{"formula": "TiCrAgS₄", "sg": "P2/m, no. 10", "xc": "DFT (r2SCAN)", "E_form [eV atom⁻¹]": -1.1}
{"formula": "Ba2AuN", "sg": "P63/mmc", "xc": "DFT (r2SCAN)", "E_form [eV atom⁻¹]": -0.7}
{"formula": "CsMo2Se2", "sg": "P-6m2", "xc": "DFT (r2SCAN)", "E_form [eV atom⁻¹]": -0.8}
{"formula": "MgY₂S₄", "sg": "Cmc2₁, no. 36", "xc": "DFT (r2SCAN)", "E_form [eV atom⁻¹]": -2.2}
{"formula": "MoSrBa₂O₆", "sg": "P2₁/c, no. 14", "xc": "DFT (r2SCAN)", "E_form [eV atom⁻¹]": -2.9}
{"formula": "In₂Ag₁₃Sr₃", "sg": "Cmmm, no. 65", "xc": "DFT (r2SCAN)", "E_form [eV atom⁻¹]": -0.2}
{"formula": "BePbO₂", "sg": "P3₁21, no. 152", "xc": "r2SCANh", "E_form [eV atom⁻¹]": -1.8}
{"formula": "InAuY₂", "sg": "Fm3̄m, no. 225", "xc": "DFT (r2SCAN)", "E_form [eV atom⁻¹]": -0.7}
{"formula": "AlTi₆Ge", "sg": "Amm2, no. 38", "xc": "DFT (r2SCAN)", "E_form [eV atom⁻¹]": -0.3}
{"formula": "CoCaLiF₆", "sg": "P3̄1c, no. 163", "xc": "DFT (r2SCAN)", "E_form [eV atom⁻¹]": -3.0}
{"formula": "Sn₂SeCl₂", "sg": "P3̄m1, no. 164", "xc": "r2SCAN+rVV10", "E_form [eV atom⁻¹]": -0.8}
{"formula": "LiHCO3·H2O", "sg": "Pc", "xc": "r2SCAN+rVV10", "E_form [eV atom⁻¹]": -1.4}